crystal & system & theory & q$_{Bader}$ of the reacting Cu atom at the transition state [e] & q$_{Bader}$ of the reacting C atom at the transition state [e] & q$_{Bader}$ of the reacting H atom at the transition state [e] \\
\hline
clean Cu(111) surface & reaction Si(nPr)(OMe)3 → C6H15O3Si* + H* (by C-H scission; Si(nPr)(OMe)3 = trimethoxy(propyl)silane), simulation cell cross-section 1.48 nm² & r2SCAN+rVV10 & 0.15 & -0.98 & -0.12 \\